Crystal	Space group	Theory	Result
Sc3AlC3	Pnma	r²SCAN with spin–orbit coupling	valence spin splitting 0.00 meV; valence spin splitting coefficient α 0.00 eV Å; conduction spin splitting 0.00 meV; conduction spin splitting coefficient α 0.00 eV Å
BaZn3Sn4O12	Im-3	r²SCAN with spin–orbit coupling	valence spin splitting 0.00 meV; valence spin splitting coefficient α 0.00 eV Å; conduction spin splitting 0.00 meV; conduction spin splitting coefficient α 0.00 eV Å
Rb2LiAsS4	Fddd	r²SCAN with spin–orbit coupling	valence spin splitting 0.00 meV; valence spin splitting coefficient α 0.00 eV Å; conduction spin splitting 0.00 meV; conduction spin splitting coefficient α 0.00 eV Å
NaCaInBr4	Imma	r²SCAN with spin–orbit coupling	valence spin splitting 0.00 meV; valence spin splitting coefficient α 0.00 eV Å; conduction spin splitting 0.00 meV; conduction spin splitting coefficient α 0.00 eV Å
C8H19NO8	P-1	r²SCAN with spin–orbit coupling	valence spin splitting 0.00 meV; valence spin splitting coefficient α 0.00 eV Å; conduction spin splitting 0.00 meV; conduction spin splitting coefficient α 0.00 eV Å
CdAuO2	P-1	r²SCAN with spin–orbit coupling	valence spin splitting 0.00 meV; valence spin splitting coefficient α 0.00 eV Å; conduction spin splitting 0.00 meV; conduction spin splitting coefficient α 0.00 eV Å
Mg2HfO4	Fd-3m	r²SCAN with spin–orbit coupling	valence spin splitting 0.00 meV; valence spin splitting coefficient α 0.00 eV Å; conduction spin splitting 0.00 meV; conduction spin splitting coefficient α 0.00 eV Å
AcSnSbO6	P-31c	r²SCAN with spin–orbit coupling	valence spin splitting 0.00 meV; valence spin splitting coefficient α 0.00 eV Å; conduction spin splitting 0.00 meV; conduction spin splitting coefficient α 0.00 eV Å
C14H10O5	C2/c	r²SCAN with spin–orbit coupling	valence spin splitting 0.00 meV; valence spin splitting coefficient α 0.00 eV Å; conduction spin splitting 0.00 meV; conduction spin splitting coefficient α 0.00 eV Å
SrBePaN3	P21/m	r²SCAN with spin–orbit coupling	valence spin splitting 0.00 meV; valence spin splitting coefficient α 0.00 eV Å; conduction spin splitting 0.00 meV; conduction spin splitting coefficient α 0.00 eV Å
BaHfS3	R-3c	r²SCAN with spin–orbit coupling	valence spin splitting 0.00 meV; valence spin splitting coefficient α 0.00 eV Å; conduction split off energy 0.22 eV; conduction spin splitting 0.00 meV; conduction spin splitting coefficient α 0.00 eV Å
Y2OCl3	C2/m	r²SCAN with spin–orbit coupling	valence spin splitting 0.00 meV; valence spin splitting coefficient α 0.00 eV Å; conduction spin splitting 0.00 meV; conduction spin splitting coefficient α 0.00 eV Å